compound & space group & system & method & quadrupole coupling eQVzz/h of ⁶⁹Ga [MHz] & net spin on the atom (in its Voronoi cell) [electrons] \\
\hline
wurtzite GaN & P63mc & Mn on Ga's site, charge +2, spin 1, about C3v symmetry, nucleus: Ga with 4 N at 1.93 to 2.04 Å, 3.21 Å from the atom with the most spin, mean of 3 alike & r2SCAN on HSE06 geometries & 28.0 & 0.009 \\